Simulation summary

PBEsol gives Sn substituting for In (site 2 of 2) in In3GaP4 (space group Amm2) (1 in 12) a lattice constant a of 4.081 angstrom, a unit cell dimension b of 8.237 angstrom, a lattice constant c of 11.51 angstrom, a ⟨d_NN⟩ (dopant site, 4-fold coordination) of 2.543 angstrom and a relative change in volume per atom of 0.682 %.
rev-vdW-DF2 predicts that Pt-site Fe in PtTiS2Se2 (space group P-3m1) (substitution level 1/4) has a lattice constant a of 3.523 angstrom, a lattice constant c of 10.85 angstrom, a ⟨d_NN⟩ (dopant site, 6-fold coordination) of 2.292 angstrom and a relative change in volume per atom of -2.948 %.
PBEsol predicts that O-site N (next to 2 W) in WRuO5 (space group Amm2) (with 20% nitrogen) has a lattice constant a of 3.741 angstrom, a unit cell dimension b of 3.857 angstrom, a lattice constant c of 12.49 angstrom, a ⟨d_NN⟩ (dopant site, 2-fold coordination) of 1.886 angstrom and a relative change in volume per atom of 0.425 %.
PBEsol predicts that NiCo2Ti2Si4 (space group P3m1) has a lattice constant a of 3.743 angstrom, a lattice constant c of 10.14 angstrom, a density ρ of 5.192 g/cc, a mean distance to the closest neighbouring atom of 2.335 angstrom and a minimum interatomic distance of 2.302 angstrom.